Calculated properties

[r2SCAN on r2SCAN+rVV10 geometries] GeS2 (amorphous), reaction Ge-S + HCl → Ge-Cl + H-S of one molecule with one Ge-S bond, representative scissile bond of 2.22 Å, attacked Ge center 4-fold coordinated by S, departing S 2-fold by Ge with a bond angle of 106° (remark: not checked against measurements; a learned potential made the glass): energy of the molecular precursor state relative to the gas-phase molecule plus the empty glass = -0.10 eV